Calculated properties

At the GGA-PBE level, FeCoB2 in P2_1/m shows an electronic density of states near the Fermi level (within about 0.2 eV) of 0.646 states/eV per atom, a near-EF spin polarization of -67.16 % and a largest single-site spin moment (m_max) of 1.052 Bohr magnetons. According to HSE06+D3(BJ), an isolated sheet of antimony(III) telluride in R-3m (2 layers) has a theoretical smallest valence-to-conduction band gap at the same k-point of 0.626 eV. At the MACE-MPA-0 (machine-learned potential) level, ZrTi3N4 in C2/m shows an atomic volume of 10 Å³/atom. According to PET-OMat-S (machine-learned potential), Ca3Zn6As3Bi2P in P31m has an atomic volume of 23 Å³/atom.